Simulation summary

formula; case; method; remark; E_b (positive if bound) vs. interstitial F 6.1 Å into amorphous InGaZn₄O₇, E_F at the valence band maximum of amorphous InGaZn₄O₇ [eV]
oxygen vacancy with incorporated fluorine near the interface between amorphous HfO₂ and the amorphous InGaZn₄O₇ beneath it; at a depth of 0.9 Å in amorphous InGaZn₄O₇ from interface 2; r2SCAN meta-GGA; "one site in one model; a nearby site is lower; a lower state of another sort isn't counted; a lower structure may be missing; not checked against measurements"; 3.18